Simulation summary

According to rev-vdW-DF2, the (0001) surface plane of trigonal In2Au2Sn (P-3m1, trigonal) (film 12.8 angstroms in thickness) (remark: doubtful: it includes the strain energy of another functional's geometry) has a surface energy of 0.44 J/m².